ZrB2 (space group P6/mmm, hexagonal), iridium diffusion via vacancies, at a Zr lattice site with a paired Zr vacancy, rich limits bounded by the pure elements or by spontaneously forming vacancies, no competing compounds included by RPBE on r²SCAN geometries (remark: the same calculation in r2SCAN missed its lab check; may not be converged with the cell's size; diffusion in real samples may be far faster) → E_a for diffusion, equilibrium c_v, Zr-rich 9.00 eV, E_a for diffusion, equilibrium c_v, B-rich 6.01 eV
H2O* on Ir(211) at an EtCp precoverage of 1.6 nm⁻², 1.82 nm² surface supercell by optB88-vdW//rev-vdW-DF2 (remark: the same calculation in rev-vdW-DF2 missed its lab check on clean surfaces) → binding energy to the surface (negative if bound) -0.63 eV
c-Si, As_Si-S_Si complex, charge 0, spin 1/2, about Cs symmetry, nucleus: Si with 4 Si at 2.36 to 2.37 Å, 5.88 Å from the atom with the most spin, mean of 2 alike by HSE06 hybrid DFT (remark: the cell is far too small for this state) → site spin magnetisation (Voronoi-cell integration) 0.008 electrons, site-projected net spin of s character (PAW sphere) 0.002 electrons, local p-channel spin population (PAW-sphere projection) 0.001 electrons
amorphous Si3N4 with 4.3 NH2/nm² and 4.3 NH/nm², gain peak (mostly the symmetric N-H stretch of weakly hydrogen-bonded NH2 bonded to Si) in the infrared difference spectrum (after less before, reacting groups only, field normal to the surface, 20 cm-1 line width) of the step N-H* + SiMe3(NMe2) → N-SiMe3* + HNMe2, 1.2 nm² supercell by r²SCAN+rVV10 (remark: such values missed their lab check in r2SCAN+rVV10; one small patch, and a learned potential made the glass; the product may have lower forms) → harmonic frequency ω 3421 cm^-1
the gas-phase ion-pair formation e⁻ + Se(NH2)(NHtBu) → Se(NH2)⁻ + NHtBu⁺ (rearranged) + e⁻ by ωB97M-V//ωB97X-D3(BJ) (remark: not checked against measurements) → thermodynamic threshold energy at 0 K 5.75 eV
initially bare (110)-oriented rutile GeO2 after a surface uptake of 1.9 × 10¹⁴ HBr/cm², surface unit cell of 1.07 nm² by r²SCAN+rVV10 (remark: sensitive to the slab's thickness) → initial mean Bader charge of surface Ge later bonded to 1 added Br 2.52 e, mean net atomic charge (Bader) after modification, surface Ge with 1 added Br neighbors 2.40 e, ⟨d(Ge–O)⟩ of the intact back bonds before modification for surface Ge bonded to 1 of the added Br atoms 1.852 Å, mean Ge–O back-bond length after modification, intact back bonds of surface Ge bonded to 1 added Br 1.916 Å
amorphous Ga-Zn oxide (Ga:Zn = 1:1), O atom (bonded to 1 Ga and 3 Zn; 2.77 Å from the defect) at interstitial H (charge -1; as H on metal; nearest metals Zn at 1.7 Å, Zn at 1.8 Å, Zn at 2.3 Å, Zn at 2.4 Å and Zn at 2.7 Å) by LAK on r²SCAN geometries (remark: such values missed their lab check; a learned potential made the glass; usually not the lowest form at this charge; includes a lasting rearrangement of the glass) → C_Q(¹⁷O) 3.34 MHz
a Ge dangling bond (backed by three Si) near the interface of SiO2 on relaxed Si0.75Ge0.25(001), 0.5 Å into the Si0.75Ge0.25 from interface 2, total charge 0, reaction: Ge• + NH3 → Ge-NH2 + H by LC-ωPBE (remark: one path at one site in one model; the bonds that change differ from those named; the released atom ends up bonded, not free; an end point may not be fully relaxed; not checked against measurements) → apparent reaction barrier measured from the isolated neutral dangling bond and gaseous NH3 2.02 eV
SiH3(NMe2) adsorbed on fluorinated hexagonal La2O3(0001), with 15.0 F per nm², non-dissociative adsorption, θ = 0.83 nm⁻² by rev-vdW-DF2//r²SCAN+rVV10 (remark: not checked against measurements; one of several forms of this termination; the surface is metastable, as it has a lower form) → ΔE_ads (negative means binding) -0.88 eV
vacancy on the Ge site near the interface of SiO2 and relaxed Si0.25Ge0.75 (001), 9.0 angstroms inside the Si0.25Ge0.75 from interface 2, at a site with 3 Ge and 1 Si bonds by TASK (remark: one site in one model; not converged with the cell's size; the same calculation in HSE06 missed its lab check) → effective U for charge state -3 0.43 eV
a shorted capacitor of polar (Pca21) HfO2 (111) between Ru(0001) electrodes, 6 cation planes thick, hcp Ru strained to fit the film, abrupt single-domain model, polarization counted from cubic fluorite, with 1/2 O added for each outermost cation at its top interface, at the bottom electrode by RPBE on r²SCAN+rVV10 geometries (remark: the same calculation in r2SCAN+rVV10 missed its lab check; includes any change in the interface's bonding) → switching-induced shift of the electron injection barrier (P away from minus toward the electrode) -0.11 eV
amorphous In-Ga-Zn oxide (In:Ga:Zn = 10:1:1), O atom (of a hydroxyl; neighbours In at 2.08 Å (which has 3 O), In at 2.21 Å (6 O), In at 2.43 Å (5 O); H at 1.017 Å; 1.02 Å from the defect) at interstitial H (charge -1; as a hydroxyl; nearest metals In at 2.6 Å, In at 2.6 Å, In at 2.7 Å, In at 2.8 Å and In at 3.1 Å) by HSE06 on r²SCAN geometries (remark: such values missed their lab check; a learned potential made the glass; it may ionize in a larger cell; metals trap two of the electrons, and in HSE06 such forms are almost never as stable as charge +1) → C_Q(¹⁷O) -3.98 MHz, asymmetry parameter of the nuclear quadrupole interaction 0.40
interstitial H in amorphous In2O3 (in cells of 150 atoms), 150-atom sample no. 2 by r²SCAN + transition-state theory (remark: a learned potential made the glass; not checked against measurements) → D_H/D_D at 100 °C 1.5, D_H/D_D at 200 °C 1.4, D_H/D_D at 300 °C 1.4, D_H/D_D at 400 °C 1.3
tetragonal (P42/nmc) HfO2 with Y on 3.12% of the cation sites and H on 1.56% of the anion sites, stress-free, one quasi-random Hf31YO63H cell by r²SCAN+rVV10 → effective coordination number (ECN) of H 2.6, average bond length of H 2.121 Å
amorphous In-Ga-Zn-O (In:Ga:Zn = 1:1:2), Zn atom (bonded to 4 O at 1.89 to 2.14 Å), sample 8, generated by quenching, no defect introduced by r²SCAN with semicore states (remark: such values missed their lab check; a learned potential made the glass) → ⁶⁷Zn NQCC (C_Q) 28.4 MHz
bare Ru(0001) surface, surface Ru atom (bonded to 9 Ru, and to O of the adsorbate; 0.1 Å above the adsorbate-free surface's top heavy atom; one of 2 alike) beside intact adsorbed 2,2,6,6-tetramethyl-3,5-heptanedione (enol), adsorbate coverage of 0.63 per nm² by r²SCAN ΔSCF on r²SCAN+rVV10 geometries (remark: its lab check passed, but had no case like this) → Ru 3d5/2 BE (vs. E_F, one-point calibration to experiment) 279.72 eV, Ru 3d5/2 binding energy shift relative to the substrate peak -0.28 eV, Ru 3d5/2 BE shift from the substrate line (initial-state part only) -0.20 eV, core-hole screening contribution to the Ru 3d5/2 BE shift relative to the substrate signal -0.08 eV
hydroxylated (-111) face of monoclinic-phase HfO2 bearing 2.3 terminal and 2.3 bridging OH groups per square nanometer, surface Hf atom (bonded to 6 O, and to O of the adsorbate; 1.5 Å below the adsorbate-free surface's top heavy atom) beside the adsorbed product of the step O-HfBr3* + H2O → O-HfBr2(OH)* + HBr (earlier: HfBr4 binds at O-H and loses Br as HBr), adsorbate coverage of 0.76 per nm² by r²SCAN ΔSCF on r²SCAN+rVV10 geometries (remark: its lab check passed, but had no case like this; the product may have lower forms; less sure for a transition metal in a compound) → Hf 4f7/2 binding energy shift relative to the substrate peak 0.17 eV, Hf 4f7/2 BE shift from the substrate line (initial-state part only) 0.11 eV, core-hole screening contribution to the Hf 4f7/2 BE shift relative to the substrate signal 0.06 eV
NiF2(110) surface, reaction Ni* + F* + C2H6(g) → Ni(C2H5)* + HF(g) at a top Ni atom (originally bonded to 5 F), surface unit cell of 1.20 nm² by rev-vdW-DF2//r²SCAN+rVV10 (remark: not checked against measurements) → ligand uptake energy (negative = exothermic) 1.38 eV
a 5-atom Mg cluster on bare β-Mo2N(001), lowest heaped or upright form by GGA-PBEsol → shortest intracluster Mg–Mg distance 3.07 Å, min. distance to a surface nitrogen atom 2.14 Å, net Bader charge of the cluster 3.66 e, net spin magnetization of the cluster by Hirshfeld partitioning 0.0 μ_B, adhesion energy relative to the free cluster frozen in its supported geometry (positive = bound) 7.83 eV
N dangling bond (backed by two Si) with Se in place of the N near the interface of SiO2 on Si3N4, z = 4.4 Å into amorphous Si3N4, with z = 0 at interface 1 by TASK (remark: one site in one model; one charge is only metastable; the glass itself may hold the carrier; the same calculation in HSE06 missed its lab check) → +2/+1 CTL referenced to the VBM of amorphous Si3N4 -0.01 eV
bare Rh(111), band of the Al-C stretch of CH3 bonded to Al (mixed with the rock of CH3 bonded to Al; one mode per cell) at the reacting site before the step Cl* + AlMe2* → AlMe2Cl (earlier: AlMe2Cl monomer dissociates at its bond to Cl), 1.0 nm² cell by GGA-PBEsol (remark: such values missed their lab check in r2SCAN+rVV10) → harmonic frequency ω 659 cm^-1
CoSi2 (space group Fm-3m), randomly placed Sb atoms on Si sites, 2.9 per 100 lattice sites, or 4% of the Si sites by LDA on PBEsol geometries → g(E_F), electronic density of states per atom at the Fermi level 0.31 states/(eV atom)
GaN(0001) with 75% of the surface Ga atoms terminated by NH2 and 25% by NH3, after replacement of 2.9 NH2/nm² with Br, reaction NH2(surface) + 1/2 Br2(g) → Br(surface) + 1/2 N2(g) + H2(g), surface unit cell of 1.05 nm² by HSE06//r²SCAN+rVV10 (remark: not checked against measurements; a rebuilt layer, which a real surface needn't reach; the polar slab has an unscreened field) → mean energy change of the reaction on going from zero to this coverage -0.63 eV
bare Cu(111) surface, C atom (in C4CoO4; bonded to O and Co; one of 2 alike) of reacted Co2(CO)8 (split into 2 × C4CoO4 (on Cu)), adsorbate coverage of 1.14 per nm² by PBEsol ΔSCF on r²SCAN+rVV10 geometries (remark: its lab check passed, but had no case like this; other products may be lower) → C 1s BE (vs. E_F, one-point calibration to experiment) 286.69 eV